{"formula": "Ca2Al2Se5", "sg": "P-3m1", "xc": "r2SCAN+rVV10", "K0 [GPa]": 37}
{"formula": "Cd4Te3Se", "sg": "R3m", "xc": "r2SCAN+rVV10", "K0 [GPa]": 45}